DFT results

Calculations on BaMg (P4/mmm, No. 123) with MS1 yield a mean atomic volume of 41.7 Å³ per atom. Calculations on AsB2Bi3Ga2 (C2, No. 5) with PET-OMAD-S (machine-learned potential) yield a mean atomic volume of 23.2 Å³ per atom. Calculations on CMoNTi (P31m, No. 157) (constrained to the HfMoCN lattice) with r2SCAN meta-GGA (remark: doubtful) yield a phonon resistivity ρ_ph perpendicular to c at T = 300 K of 208.0 μΩ·cm, a phonon-limited resistivity along the c axis at 300 K of 134.6 μΩ·cm, an electron-phonon coupling constant λ of 1.194 and an electronic mean free path at T = 300 K of 1.221 nm. Calculations on Ac4BrClN2O2 (C222, No. 21) with r²SCAN+D3(BJ)-ATM (remark: doubtful: it includes the strain energy of another functional's geometry) yield an E_form of -2.60 eV/atom.